With PBE0, we obtain for orthorhombic AcZrNbO6 in Pna2_1, orthorhombic a calculated E_gap of 5.72 eV.
With DFT (r2SCAN), we obtain for hexagonal Sc2B2Se in P-6m2, hexagonal (spin-orbit: if heavy) a phonon-limited resistivity at 300 K along the most conductive direction (r2SCAN, with any spin-orbit correction) of 15.92 micro-ohm cm, a ratio of worst-direction to best-direction resistivity in r2SCAN, after any SOC correction of 2.13, a phonon contribution to the electrical resistivity at 77 K (Ziman formula) of 0.97 micro-ohm cm, a temperature coefficient of the phonon-limited resistivity at 300 K (r2SCAN, with any spin-orbit correction) of 0.482 % per K, a τ_Drude (300 K, r2SCAN, SOC-corrected where applicable) of 13.9 fs and a Drude plasma energy at the r2SCAN level, with any correction for the spin-orbit interaction of 4.27 eV.
Calculations on the (110) surface plane of tetragonal Ta2VO6 in P4_2/mnm, tetragonal with r2SCAN+U yield a surface energy per unit area of 1.16 J/m^2.
Calculations on orthorhombic MgNb2Co3Sb3 in Imm2, orthorhombic with hybrid DFT (HSE06) yield a calculated E_gap of 1.23 eV.
With DFT (r2SCAN), we obtain for Zn3Si2O7 in P21 a net spin moment of 0.00 μB per atom.
Calculations on cubic CaLu3CO3 in I4_132, cubic with DFT (r2SCAN) yield a volume per atom of 13.6 A^3/atom.
With r2SCAN+rVV10, we obtain for trigonal Ga4Hf4N4S3 in P-3m1, trigonal a net spin moment of 0.00 μB per atom.
Calculations on orthorhombic Ta3Mo3N4 in Amm2, orthorhombic with DFT (r2SCAN) yield a bulk elastic modulus of 331 GPa.